At the r²SCAN+U level, Mn3SrO4 (space group No. 9) shows a calculated smallest direct gap of 1.43 eV.
According to r2SCAN, InMoN2 (space group P63/mmc) has a ΔHf of -0.25 eV per atom.